Simulation summary

At the r2SCAN+rVV10 level, a Ge dangling bond back-bonded to three Ge atoms near the GeO$_2$/Ge(001) interface (0.9 Å into the Ge from interface 1, total charge 0, reaction: Ge-H + NH3 → Ge-NH2 + H2) (remark: one path at one site in one model; an end point may not be fully relaxed; not checked against measurements) shows an energy of the reaction's starting structure, taking the isolated uncharged passivated site plus NH$_3$ in vacuum as zero of 0.12 eV and a FS energy vs. lone neutral passivated center and NH$_3$(g) of 0.36 eV. At the DFT-r2SCAN level, an As dangling bond with mixed Al/Ga/In back bonds (one of each) near the As-terminated In$_{0.5}$Ga$_{0.5}$As(001)/Al$_2$O$_3$ interface (1.0 Å into the In0.5Ga0.5As from interface 2, the lower As-terminated (001) face of In0.5Ga0.5As against Al2O3, total charge 0, reaction: As-H + NH3 → As-NH2 + H2) (remark: one path at one site in one model; not checked against measurements) shows an energy of the reaction's starting structure, taking the isolated uncharged passivated site plus NH$_3$ in vacuum as zero of 0.11 eV, an energy of the activated complex (ref. charge-neutral passivated site alone and free NH$_3$) of 2.40 eV and a FS energy vs. lone neutral passivated center and NH$_3$(g) of 1.49 eV.